Calculated properties

| formula | symmetry | system | theory | remark | result |
|---|---|---|---|---|---|
| Fr2 Pd3 Te4 | Fmmm, No. 69 | - | r²SCAN | - | electron effective mass 0.63 m_0 |
| Al1 Ni4 Zr5 | P4/m, No. 83 | vanadium at the zirconium position (4-fold site), site fraction 1/15 | r2SCAN+rVV10 | doubtful: it includes the strain energy of another functional's geometry | energy of substitution 0.8 eV |
| Ag5 La1 | F-43m, No. 216 | neutral silver monovacancy (VAg) (6-fold site), 24-atom supercell, La-rich conditions | WC | doubtful: it includes the strain energy of another functional's geometry | ΔE_f 0.9 eV |
| K1 O6 Ru2 Sc1 | Imm2, No. 44 | (100) face, d_slab = 11.3 Å | GGA-PBEsol | - | density of states N(E) averaged over approximately E_F ± 0.2 eV 0.661 states/eV per atom; spin polarization near E_F -0.26 %; largest local magnetic moment (spin contribution) 0.340 μ_B |
| La1 Se2 | P2_1/c, No. 14 | (001) face, d_slab = 4.2 Å | HSE | - | calculated direct gap E_g,dir 3.107 eV |
| Co12 Mo2 Ti1 W1 | P-6m2, No. 187 | rhenium at the molybdenum position (ReMo), site fraction 1/6 | r²SCAN | - | density of states N(E) averaged over approximately E_F ± 0.4 eV 0.863 states/eV per atom |
| Ag1 As1 In2 Se2 | I-4m2, No. 119 | - | PET-OMAD-S (machine-learned potential) | - | Hill shear modulus 17.25 GPa; VRH-averaged elastic modulus E 46.57 GPa; C11 80.34 GPa; C12 31.28 GPa; C13 44.28 GPa; C33 65.05 GPa |
| Cl5 Cs2 In1 | I4mm, No. 107 | cadmium at the indium position (CdIn), site fraction 1/4 | r²SCAN | - | length of lattice vector a 7.680 angstrom; cell parameter along the c axis 9.804 angstrom; average nearest-neighbor distance at the 5-coordinate dopant site 2.510 angstrom; change in cell volume per atom -0.702 % |
| Mo1 Ni1 P1 | Pnma, No. 62 | (110) face, d_slab = 9.2 Å | GGA-PBEsol | - | work function Φ 4.6 eV |
| Fe1 Pd5 | Cmmm, No. 65 | - | GGA-PBEsol | - | longitudinal sound velocity v_l (polycrystalline) 5.111 km s⁻¹; transverse wave speed c_T in a polycrystalline solid 2.539 km s⁻¹; Debye temperature derived from elastic moduli 350.4 K |
| BaCaCuBiO5 | P4mm | neutral Ca vacancy, 36-atom cell | optB88-vdW | doubtful | total spin moment per cell 0.002 μ_B; largest local magnetic moment (spin contribution) 0.000 μ_B |
| Ca1 Y3 | P6_3/mmc, No. 194 | (10-10) face, d_slab = 12.6 Å | MGGAC | - | calculated bandgap energy 0.0 eV |